titanium [P63/mmc], under [10-10] uniaxial tensile stress by r²SCAN (remark: in r2SCAN the structure is unstable, or nearly so, even before it's strained; run without spin, though a magnetic state lies lower at the highest stress) → spacing of the Ti-Ti neighbours stretched most by the load at 12.5% strain in tension 3.197 angstrom, spacing of the Ti-Ti neighbours stretched most by the load at 15% strain in tension 3.254 angstrom, spacing of the Ti-Ti neighbours stretched most by the load at 17.5% strain in tension 3.312 angstrom, spacing of the Ti-Ti neighbours stretched most by the load at 20% strain in tension 3.370 angstrom, spacing of the Ti-Ti neighbours stretched most by the load at 22.5% strain in tension 3.428 angstrom, spacing of the Ti-Ti neighbours stretched most by the load at 25% strain in tension 3.486 angstrom